DFT results

reaction H2O* + O* → 2 OH* on Si-terminated NbSi2(10-12) precovered with 13.7 O per nm², cell cross-section 1.53 nm^2
functional: RPBE//rev-vdW-DF2
remark: the surface itself rearranges; the layer rearranges into a lower form than its reference; the layer rearranges into a higher form than its reference, and a lower one may exist; the layer has a lower arrangement that the search missed; may include a further rebuilding of the surface; the barrier may be too low, as DFT didn't follow the whole path
activation barrier from the separately adsorbed reactants: 0.06 eV

Ta(CH$_{3}$)$_{3}$Cl$_{2}$* + H* → Ta(CH$_{3}$)$_{3}$Cl* + HCl* at the Al-terminated (110) facet of Al$_{3}$Ta with 17.2 H per nm² already preadsorbed, cell cross-section 1.4 nm^2
functional: optB88-vdW//rev-vdW-DF2
remark: the same calculation in rev-vdW-DF2 missed its lab check on clean surfaces' barriers; the surface itself rearranges; the layer rearranges into a higher form than its reference, and a lower one may exist; the barrier may be too high, as the path starts above the reactants' lowest state; the search may have missed a lower arrangement of the layer; may include a further rebuilding of the surface; the path's real top is probably higher; a lower path may have been missed; only an estimate, as no saddle converged
activation barrier from the separately adsorbed reactants: 3.58 eV

reaction ZrCp2Cl2* + H* → ZrCpCl2* + CpH* on Si-terminated ZrSi2(021) (axes c < a < b)
functional: rev-vdW-DF2
remark: this method missed its lab check; the barrier may be far too high, as the path may not begin at the reactant's lowest pose; DFT didn't follow the whole path
activation barrier from the separately adsorbed reactants: 1.50 eV

CH$_{2}$CC(O)O* + O* → CHCC(O)O* + OH* on Ir(100)
functional: optB88-vdW//rev-vdW-DF2
remark: the same calculation in rev-vdW-DF2 missed its lab check
activation barrier from the separately adsorbed reactants: 1.14 eV

Ta(CH$_{3}$O)$_{4}$(NH)* + H* → Ta(CH$_{3}$O)$_{3}$(NH)* + CH$_{3}$OH* on the N-terminated ε-TaN(10-11) surface
functional: RPBE//rev-vdW-DF2
remark: only an estimate, as no saddle converged
activation barrier from the separately adsorbed reactants: 0.81 eV

surface reaction H$_{2}$O(ads) + Cl(ads) → HCl(ads) + OH(ads) on Mo(110) bearing 5.3 preadsorbed Cl per nm², cell cross-section 1.12 nm^2
functional: r2SCAN+rVV10//rev-vdW-DF2
remark: the same calculation in rev-vdW-DF2 missed its lab check on clean surfaces' barriers; the layer rearranges into a higher form than its reference, and a lower one may exist; the saddle has no imaginary mode on a rigid slab
activation barrier from the separately adsorbed reactants: 1.20 eV

reaction Rh(EtCp)(CO)2* + O* → Rh(CO)2* + cyclo[C(CH2CH3)(O)CHCHCHCH]* on Rh(111) precovered with 7.6 O per nm², cell cross-section 1.57 nm^2
functional: rev-vdW-DF2
remark: this method missed its lab check on clean surfaces' barriers; the layer rearranges into a higher form than its reference, and a lower one may exist; the layer has a lower arrangement that the search missed; the barrier may be too high, as the path starts above the reactants' lowest state; the search may have missed a lower arrangement of the layer; the path may rise further; the barrier may be too low, as DFT didn't follow the whole path; a lower path may have been missed; only an estimate, as no saddle converged
activation barrier from the separately adsorbed reactants: 2.96 eV

reaction ZrCp2Cl2* + AlI3* → ZrCp2Cl* + AlClI3* on Al-terminated D023-ZrAl3(110)
functional: rev-vdW-DF2
remark: this method missed its lab check; a lower minimum lies just before the saddle; only an estimate, as no saddle converged; further bonds break past the saddle; the top lies below the separated reactants or products
activation barrier from the separately adsorbed reactants: 0.46 eV